Computed values

At the DLPNO-CCSD(T)/CBS//B3LYP-D4 plus ωB97M-V/SMD solvation level, Si–Si bond breaking by F⁻ attack on Si(OH)<sub>2</sub>F-SiH<sub>3</sub> in water (cluster model for Si) (associative pathway, 3 additional explicit waters, etchant concentration 1 mol/L) (remark: this method missed its lab check; the change with temperature is unreliable) shows a log₁₀(k<sub>TST</sub>/s⁻¹) per bond (80 °C, [etchant] = 1 M) of 3.1.
At the r2SCAN-D4/SMD//B3LYP-D4 level, the aqueous cleavage of the Ge-N bond of Ge(OH)3-NHGeH3 (a cluster model of germanium oxynitride) by F⁻ (associative pathway, 3 additional explicit waters, etchant concentration 1 mol/L) (remark: this method missed its lab check; the change with temperature is unreliable) shows a log₁₀(k<sub>TST</sub>/s⁻¹) per bond (80 °C, [etchant] = 1 M) of 6.3.
According to LC-ωPBE-D3(BJ)/SMD//B3LYP-D4, the aqueous cleavage of the Si-O bond of SiF3-OSi(OH)3 (a cluster model of SiO2) by water (helped by NH4⁺) (3 further explicit waters, etchant at 1 mol/L, associative path) (remark: this method missed its lab check; the change with temperature is unreliable) has a log₁₀(k<sub>TST</sub>/s⁻¹) per bond (80 °C, [etchant] = 1 M) of 4.6.
According to ωB97M-V/C-PCM//B3LYP-D4, H<sub>2</sub>O<sub>2</sub>-induced Ge–N bond breaking without O–O dissociation at an oxidized germanium nitride surface in water (cluster model: Ge(OH)<sub>3</sub>-NH<sub>2</sub>) (associative pathway, 3 additional explicit waters, etchant concentration 1 mol/L) (remark: this method missed its lab check; the change with temperature is unreliable) has a log₁₀(k<sub>TST</sub>/s⁻¹) per bond (80 °C, [etchant] = 1 M) of 3.5.